Simulation summary

At the r2SCAN+rVV10 on rescaled rev-vdW-DF2 geometries level, Nb_Ir in IrSi(011) (Si-terminated, site depth 0.8 Å) (unit cell with b < a < c) (remark: the same calculation in rev-vdW-DF2 missed its lab check on pure metals) shows a substitutional energy of Nb at the Ir site (μ_Nb and μ_Ir from the pure solids) of 0.93 eV and a segregation energy E_seg with respect to the same type of site at a depth of 3.5 Å (negative if this site is favoured) of 0.17 eV.

At the BEEF-vdW on rescaled rev-vdW-DF2 geometries level, H_Mo in MoSi2(110) (tetragonal, Mo/Si termination, site depth 2.3 Å) (H sitting off-center within the vacancy, E_f of the vacancy included) (remark: the same calculation in rev-vdW-DF2 missed its lab check on pure metals) shows a substitution energy E_sub, H on Mo site, μ_H = ½ μ(H2, gas), μ_Mo = μ(bulk Mo) of 4.22 eV and a segregation energy E_seg with respect to the same type of site at a depth of 4.6 Å (negative if this site is favoured) of -0.32 eV.

At the BEEF-vdW on rescaled rev-vdW-DF2 geometries level, a substitutional H impurity at a lattice site 4.4 Å beneath the (110) surface of Mo (H sitting off-center within the vacancy, E_f of the vacancy included) (remark: the same calculation in rev-vdW-DF2 missed its lab check on pure metals) shows a substitution energy E_sub, H on Mo site, μ_H = ½ μ(H2, gas), μ_Mo = μ(bulk Mo) of 2.73 eV.

According to rev-vdW-DF2, the Pd_Si defect 0.6 Å beneath the Ni-terminated (100) surface of δ-Ni2Si (unit cell with b < a < c) (remark: this method missed its lab check on pure metals; the clean slab may be magnetic) has a substitutional energy of Pd at the Si site (μ_Pd and μ_Si from the pure solids) of 2.18 eV.

At the r2SCAN level, Zr at an Ta site in a-Cu50Ta50 (sample mean, one value per site) (remark: not checked against measurements; a learned potential made the glass; only 2 sites gave a value) shows an energy of substitution with Zr and Ta chemical potentials taken from the bulk elements of 0.02 eV.

At the PBEsol on r2SCAN geometries level, Bi at an Nb site in a-Ni60Nb40 (sample mean, one value per site) (remark: not checked against measurements; a learned potential made the glass; only 2 sites gave a value) shows an energy of substitution with Bi and Nb chemical potentials taken from the bulk elements of 0.90 eV.

At the PBEsol on r2SCAN geometries level, Be at an Ru site in a-Ru80P20 (sample mean, one value per site) (remark: not checked against measurements; a learned potential made the glass) shows an energy of substitution with Be and Ru chemical potentials taken from the bulk elements of -0.34 eV.

At the r2SCAN+rVV10 on rescaled rev-vdW-DF2 geometries level, a single Hf-for-Ta substitution 0.9 Å deep in the N-terminated ε-TaN(10-11) slab (remark: the same calculation in rev-vdW-DF2 missed its lab check on pure metals) shows a substitutional energy of Hf at the Ta site (μ_Hf and μ_Ta from the pure solids) of -1.02 eV and a segregation energy E_seg with respect to the same type of site at a depth of 3.3 Å (negative if this site is favoured) of -0.32 eV.

According to RPBE on rescaled rev-vdW-DF2 geometries, the Si/Ti-terminated (131) surface of C54-structured TiSi2 containing one Ni-on-Si point defect at a depth of 4.6 Å (crystal axes a, b, c in order of increasing length) (remark: the same calculation in rev-vdW-DF2 missed its lab check on pure metals) has an energy change on replacing one Si with Ni (solid Si and ferromagnetic solid Ni reservoirs) of 1.06 eV.

At the BEEF-vdW on rescaled rev-vdW-DF2 geometries level, Pd in place of one Si atom 0.4 Å below the Sc-terminated ScSi(010) surface (axes c < a < b) (remark: the same calculation in rev-vdW-DF2 missed its lab check on pure metals) shows a substitutional energy of Pd at the Si site (μ_Pd and μ_Si from the pure solids) of 0.35 eV.

According to r2SCAN, Pt at an Ru site in a-Ru50Ta50 (sample mean, one value per site) (remark: not checked against measurements; a learned potential made the glass; only 2 sites gave a value) has an energy of substitution with Pt and Ru chemical potentials taken from the bulk elements of -0.77 eV.

According to RPBE on r2SCAN geometries, Ga on W's site in amorphous W2C (mean over sites) (remark: not checked against measurements; a learned potential made the glass) has an energy of substitution with Ga and W chemical potentials taken from the bulk elements of 0.71 eV.

According to rev-vdW-DF2, a substitutional Cu impurity at a lattice site 2.2 Å beneath the (0001) surface of Ti (remark: this method missed its lab check on pure metals; magnetic, but relaxed without spin) has a substitutional energy of Cu at the Ti site (μ_Cu and μ_Ti from the pure solids) of 0.19 eV and a segregation energy E_seg with respect to the same type of site at a depth of 4.5 Å (negative if this site is favoured) of 0.18 eV.

According to r2SCAN, In at an W site in a-Ta40W35Si25 (sample mean, one value per site) (remark: not checked against measurements; a learned potential made the glass; only 2 sites gave a value) has an energy of substitution with In and W chemical potentials taken from the bulk elements of 1.27 eV.

At the PBEsol on r2SCAN geometries level, Pt at an Ti site in a-Ti38B25N37 (sample mean, one value per site) (remark: not checked against measurements; a learned potential made the glass) shows an energy of substitution with Pt and Ti chemical potentials taken from the bulk elements of 3.11 eV.

According to r2SCAN+rVV10 on rescaled rev-vdW-DF2 geometries, Al-terminated Al3Ta(110) with one Al atom in the surface plane replaced by Pd (remark: the same calculation in rev-vdW-DF2 missed its lab check on pure metals) has a substitutional energy of Pd at the Al site (μ_Pd and μ_Al from the pure solids) of -0.14 eV and a segregation energy E_seg with respect to the same type of site at a depth of 5.3 Å (negative if this site is favoured) of -0.02 eV.